DFT-PBEsol run on TaPd5Zn4 (P4/mmm) finished: lowest optical phonon at the zone centre (negative if imaginary) = 50.71 cm⁻¹
SevenNet-0 (machine-learned potential) run on LaAu6 (C2/c) finished: lowest optical phonon at the zone centre (negative if imaginary) = 17.20 cm⁻¹
DFT-PBEsol run on Sn2Au3Ge2 (C2/m) (remark: doubtful: it relaxed to a cell whose proportions differ from the given one's by over 8%) finished: lowest optical phonon at the zone centre (negative if imaginary) = 23.50 cm⁻¹
DFT-PBEsol run on In6P5As (C2) finished: lowest optical phonon at the zone centre (negative if imaginary) = 58.59 cm⁻¹
PET-OMat-S (machine-learned potential) run on Zr6FeCo5 (Cmmm) finished: lowest optical phonon at the zone centre (negative if imaginary) = 89.05 cm⁻¹
MACE-MPA-0 (machine-learned potential) run on Cu3Au2Pt2 (P-1) finished: lowest optical phonon at the zone centre (negative if imaginary) = 60.95 cm⁻¹
PET-MAD-S 1.6 (machine-learned potential) run on La4BBrCl4 (C2/m) finished: lowest optical phonon at the zone centre (negative if imaginary) = 29.74 cm⁻¹
DFT-PBEsol run on RhFe5 (C2/m) finished: lowest optical phonon at the zone centre (negative if imaginary) = 156.9 cm⁻¹
PET-OMAD-S (machine-learned potential) run on Cu2Ru3TaTi4 (R3m) finished: lowest optical phonon at the zone centre (negative if imaginary) = 60.29 cm⁻¹
SevenNet-l3i5 (machine-learned potential) run on VTi4N4 (I4/m) finished: lowest optical phonon at the zone centre (negative if imaginary) = 196.6 cm⁻¹
PET-OMat-S (machine-learned potential) run on CoZr3Ge2 (Pnma) finished: lowest optical phonon at the zone centre (negative if imaginary) = 37.12 cm⁻¹
PET-OMAD-S (machine-learned potential) run on W3Mo2Ge2Si8 (C2/m) finished: lowest optical phonon at the zone centre (negative if imaginary) = 98.14 cm⁻¹
DFT-PBEsol run on Zn2Ag2Ca (I4/mmm) finished: lowest optical phonon at the zone centre (negative if imaginary) = 48.67 cm⁻¹
PET-MAD-S 1.6 (machine-learned potential) run on W2MoN3 (P-6m2) finished: lowest optical phonon at the zone centre (negative if imaginary) = 65.59 cm⁻¹
SevenNet-0 (machine-learned potential) run on AlNiGd (P-62m) finished: lowest optical phonon at the zone centre (negative if imaginary) = 78.06 cm⁻¹
PET-OMat-S (machine-learned potential) run on In4AsSb3 (C2/m) finished: lowest optical phonon at the zone centre (negative if imaginary) = 37.26 cm⁻¹
MACE-MPA-0 (machine-learned potential) run on NiAgCu2 (R3m) finished: lowest optical phonon at the zone centre (negative if imaginary) = 62.15 cm⁻¹
DFT-PBEsol run on Be2HgZnTe4 (P3m1) finished: lowest optical phonon at the zone centre (negative if imaginary) = 21.72 cm⁻¹
MACE-MPA-0 (machine-learned potential) run on MgPtIn4 (I4/mcm) finished: lowest optical phonon at the zone centre (negative if imaginary) = 53.64 cm⁻¹
DFT-PBEsol run on Pt3BaAs (Cmcm) finished: lowest optical phonon at the zone centre (negative if imaginary) = 55.32 cm⁻¹
PET-OMat-S (machine-learned potential) run on Cr3Mo4 (I4/mmm) finished: lowest optical phonon at the zone centre (negative if imaginary) = 81.27 cm⁻¹
DFT (r2SCAN) run on Sn2Mn3 (R-3m) (remark: not the ground state; doubtful) finished: lowest optical phonon at the zone centre (negative if imaginary) = 78.22 cm⁻¹
MACE-MPA-0 (machine-learned potential) run on IrTiSc (Pnma) finished: lowest optical phonon at the zone centre (negative if imaginary) = 63.35 cm⁻¹
MACE-MPA-0 (machine-learned potential) run on GaFeMn2 (F-43m) finished: lowest optical phonon at the zone centre (negative if imaginary) = 179.3 cm⁻¹
DFT-PBEsol run on GaYN2 (P3m1) finished: lowest optical phonon at the zone centre (negative if imaginary) = 119.1 cm⁻¹
MACE-MPA-0 (machine-learned potential) run on CaMgPt2Al2 (P-3m1) finished: lowest optical phonon at the zone centre (negative if imaginary) = 62.70 cm⁻¹
MACE-MPA-0 (machine-learned potential) run on Sn3Ru2Ti3 (P-62m) finished: lowest optical phonon at the zone centre (negative if imaginary) = 75.16 cm⁻¹
MACE-MPA-0 (machine-learned potential) run on Al6NiRu3 (Amm2) finished: lowest optical phonon at the zone centre (negative if imaginary) = 128.2 cm⁻¹
MACE-MPA-0 (machine-learned potential) run on Zr2HfN (Cmc21) finished: lowest optical phonon at the zone centre (negative if imaginary) = 69.57 cm⁻¹
MACE-MPA-0 (machine-learned potential) run on Ta2Zr4C5 (C2/m) finished: lowest optical phonon at the zone centre (negative if imaginary) = 129.5 cm⁻¹
PET-OMAD-S (machine-learned potential) run on Cu4Pt3 (C2/m) finished: lowest optical phonon at the zone centre (negative if imaginary) = 74.66 cm⁻¹
DFT-PBEsol run on InCu2Au3 (Cmmm) finished: lowest optical phonon at the zone centre (negative if imaginary) = 28.89 cm⁻¹